Simulation summary

When a neutral La vacancy in La2O2Se (P-3m1) (30-atom cell) is calculated with PBEsol, the mean outward shift of the defect site's first shell of neighbours is 0.354 Å and the largest shift of a host atom is 0.383 Å.